Calculated properties

formula, case, method, remark, In 3d core-level binding energy shift relative to the In average in the defect-free film [eV]
a-InGaZnO (In:Ga:Zn = 3:1:1), "In atom (neighbours O at 2.07, 2.08 and 2.09 Å; H at 1.71 Å; nearest metal Zn at 3.05 Å; 1.71 Å from the defect) at an O vacancy holding one H (charge -1; as H on metal; the missing O was bonded to 3 In and 1 Ga; nearest metals Ga at 1.6 Å, In at 1.8 Å, In at 2.3 Å, In at 2.7 Å and In at 3.4 Å)", r2SCAN ΔSCF, "not checked against measurements; a learned potential made the glass; metals trap two of the electrons, and in HSE06 such forms are almost never as stable as charge +1; without the cell's charged background, about 0.2 eV higher per unit of positive charge", -0.08